Calculated properties

O vacancy near the interface of a SiO2 layer on top of Si3N4, 1.5 Å deep in the a-SiO2 layer measured from interface 1, bonded to 2 Si | DFT-HSE06 (remark: one site in one model; a metastable level; the carrier is trapped on other atoms nearby; not converged with the cell's size; this method missed its lab check) | (+2/+1) charge transition level above the a-Si3N4 VBM 1.07 eV | trap depth below the conduction band of amorphous Si3N4, +2/+1 transition 3.37 eV | (+2/+1) charge transition level above the a-SiO2 VBM 3.48 eV | trap depth below the conduction band of amorphous SiO2, +2/+1 transition 3.99 eV